DFT results

Ba3SiO (I4/mcm), temperature: 300, bands: hse06, doping: 20 by r2SCAN's bands fitted to HSE06's (with spin-orbit coupling) → band gap of the bands used, in HSE06 with spin-orbit coupling, negative for an overlap 0.42 eV